SiCl4 adsorbed on Co/Si-terminated CoSi(100) by optB88-vdW//rev-vdW-DF2 (remark: the same calculation in rev-vdW-DF2 missed its lab check) -> surface binding energy of the adsorbate, E_b (negative if bound) -0.71 eV, formation energy relative to HCl(g), SiH₄(g) and H₂(g) -3.97 eV
EtSH adsorbed on a free monolayer of MoS2, with one top S in 16 missing, coverage 0.72 per nm², intact by r2SCAN+rVV10 (remark: not checked against measurements) -> adsorption energy, negative when adsorption is favourable -0.52 eV
octafluorocyclobutane adsorbed on fluorinated monoclinic HfO2(001), with 7.6 bridging F per nm², coverage 0.95 per nm², intact by rev-vdW-DF2//r2SCAN+rVV10 (remark: not checked against measurements; one of several forms of this termination; the surface is metastable, as it has a lower form) -> adsorption energy, negative when adsorption is favourable -0.40 eV
acetic acid adsorbed on chlorinated rutile TiO2(110), with 2.6 terminal Cl and 2.6 bridging Cl per nm², coverage 0.87 per nm², intact by r2SCAN+rVV10 (remark: not checked against measurements; depends on the slab's thickness) -> adsorption energy, negative when adsorption is favourable -1.73 eV